First-principles data

Task: estimate the PET-MAD-S 1.6 (machine-learned potential) result for tetragonal calcium lead telluride (CaPbTe₂) (P4/mmm).
Answer: elastic constant C44 14.17 GPa, Poisson's ratio (Hill average) 0.261, longitudinal speed of sound in a polycrystal 3.398 km/s, transverse speed of sound in a polycrystal 1.933 km/s and elastic Debye temperature 197.9 K

Task: estimate the PET-MAD-S 1.6 (machine-learned potential) result for tetragonal ordered CsLiS₀.₅Se₀.₅ (P4mm).
Answer: elastic constant C44 14.44 GPa, Poisson's ratio (Hill average) 0.228, longitudinal speed of sound in a polycrystal 3.217 km/s, transverse speed of sound in a polycrystal 1.910 km/s and elastic Debye temperature 209.1 K